Q: What does PBEsol on r²SCAN geometries give for Mn replacing Cu at the peak of the γ-surface path for a 1/6[11-2] displacement on (111) in cubic Cu (No. 225) (remark: not checked against measurements)?
A: The segregation energy at the site closest to the fault plane (negative = bound) is -0.011 eV.

Q: What does PBEsol on rescaled r²SCAN geometries give for an isolated 3.06 nm thick (110) slab of cubic Au (No. 225) (21 atomic layers) (remark: this method missed its lab check on elements' work functions)?
A: The electron work function is 5.05 eV.